Calculated properties

compound	symmetry	theory	result
AuPt$_2$Sc$_5$	Pbam	r2SCAN	average Bader volume of Sc 11.8 Å^3; average Bader volume of Pt 33.8 Å^3; average Bader volume of Au 34.7 Å^3
Cu$_2$MgLa	P6$_3$/mmc	r2SCAN	average Bader volume of La 25.0 Å^3; average Bader volume of Mg 8.4 Å^3; average Bader volume of Cu 25.0 Å^3
Sr2MgZn3Al4	P-4m2	r2SCAN	average Bader volume of Sr 19.6 Å^3; average Bader volume of Mg 7.8 Å^3; average Bader volume of Zn 26.4 Å^3; average Bader volume of Al 22.6 Å^3
AuPd$_8$P$_2$	C2/m	r2SCAN	average Bader volume of Pd 15.6 Å^3; average Bader volume of Au 18.6 Å^3; average Bader volume of P 11.7 Å^3
Rh$_3$Zn$_2$MgO$_8$	R$\bar{3}$m	r2SCAN	average Bader volume of Mg 4.4 Å^3; average Bader volume of Zn 11.0 Å^3; average Bader volume of Rh 11.4 Å^3; average Bader volume of O 11.4 Å^3
BeLiP	P4/nmm	r2SCAN	average Bader volume of Li 3.6 Å^3; average Bader volume of Be 2.2 Å^3; average Bader volume of P 33.3 Å^3
RhNiLa$_2$O$_6$	P2$_1$/c	r²SCAN+U	average Bader volume of La 17.4 Å^3; average Bader volume of Ni 8.3 Å^3; average Bader volume of Rh 10.6 Å^3; average Bader volume of O 11.5 Å^3
MnSrAsF	P4/nmm	r2SCAN	average Bader volume of Sr 17.6 Å^3; average Bader volume of Mn 14.1 Å^3; average Bader volume of As 31.6 Å^3; average Bader volume of F 14.4 Å^3
Nb2FePdSn2	I-42d	r2SCAN	average Bader volume of Nb 16.1 Å^3; average Bader volume of Fe 15.6 Å^3; average Bader volume of Pd 21.0 Å^3; average Bader volume of Sn 21.8 Å^3
Ac$_2$ONF	P3m1	r2SCAN	average Bader volume of Ac 23.4 Å^3; average Bader volume of O 15.3 Å^3; average Bader volume of N 19.2 Å^3; average Bader volume of F 14.3 Å^3
Pa$_2$YNa$_3$Te$_6$	C2/m	r²SCAN+rVV10	average Bader volume of Na 9.9 Å^3; average Bader volume of Y 16.8 Å^3; average Bader volume of Pa 24.4 Å^3; average Bader volume of Te 46.6 Å^3
BiYO$_2$F$_2$	P$\bar{4}$m2	r2SCAN	average Bader volume of Y 12.3 Å^3; average Bader volume of Bi 17.1 Å^3; average Bader volume of O 15.4 Å^3; average Bader volume of F 12.1 Å^3
GaNiV$_6$	Pm$\bar{3}$	r2SCAN	average Bader volume of V 11.8 Å^3; average Bader volume of Ni 15.9 Å^3; average Bader volume of Ga 16.8 Å^3
GaLa$_3$O	Pm$\bar{3}$m	r²SCAN+rVV10	average Bader volume of La 25.3 Å^3; average Bader volume of Ga 36.5 Å^3; average Bader volume of O 11.7 Å^3
Rh$_8$Hf	I4/mmm	r2SCAN	average Bader volume of Hf 11.3 Å^3; average Bader volume of Rh 14.7 Å^3
BaZn$_3$B$_2$O$_6$F$_2$	P$\bar{3}$	r2SCAN	average Bader volume of Ba 23.1 Å^3; average Bader volume of Zn 9.5 Å^3; average Bader volume of B 1.5 Å^3; average Bader volume of O 13.0 Å^3; average Bader volume of F 13.6 Å^3